Calculated properties

We ran r2SCAN-L on Cu6BiO8 in Fm-3m and found that its density of electronic states g(E) within roughly 0.4 eV on either side of the Fermi level is 0.576 states/eV per atom. We ran GGA-PBEsol on a Va_Mo[0] center in Mo2CoNi in I4/mmm (supercell size: 32 atoms) and found that its density of electronic states g(E) within roughly 0.4 eV on either side of the Fermi level is 0.939 states/eV per atom, its spin polarization around the Fermi energy is 1.20 %, its total magnetic moment per cell is 2.307 μ_B and its largest atomic spin magnetic moment is 0.301 μ_B. We ran LDA on V5Mn6Al in Immm (remark: doubtful) and found that its density of electronic states g(E) within roughly 0.4 eV on either side of the Fermi level is 0.696 states/eV per atom, its spin polarization around the Fermi energy is -37.86 % and its largest atomic spin magnetic moment is 0.957 μ_B. When a Ba_Na[0] center (8-fold site) in Na16Ba6N in Im-3m (supercell size: 46 atoms) is calculated with r2SCAN-L, the density of electronic states g(E) within roughly 0.4 eV on either side of the Fermi level is 0.815 states/eV per atom. When a neutral Si interstitial in Ca2Pd4Ge3Si in P-4m2 (30-atom cell) is calculated with HISS, the density of electronic states g(E) within roughly 0.4 eV on either side of the Fermi level is 0.338 states/eV per atom. We ran v2-sregTM on a La_Y[0] center in LaYPd5Ga2 in P4/mmm (supercell size: 36 atoms) and found that its density of electronic states g(E) within roughly 0.4 eV on either side of the Fermi level is 0.516 states/eV per atom. When a neutral Pt-on-Pd antisite in Y3PtPd2Sn3 in P31m (27-atom cell) is calculated with vdW-DF2, the density of electronic states g(E) within roughly 0.4 eV on either side of the Fermi level is 0.392 states/eV per atom. When a neutral Sn-on-Co antisite in La5CoSn in P4/mmm (28-atom cell) is calculated with HSE, the density of electronic states g(E) within roughly 0.4 eV on either side of the Fermi level is 0.793 states/eV per atom.